DFT results

gaseous SiH2(nBu), name: butyldihydridosilicon
functional: r2SCAN-D4//ωB97X-D3(BJ)
remark: this method's mean absolute error is over its lab check's limit
adiabatic EA: 1.12 eV

gaseous CH3NHNH
functional: ωB97M-V//ωB97X-D3(BJ)
remark: not checked against measurements; the ion is at best metastable
adiabatic EA: -0.18 eV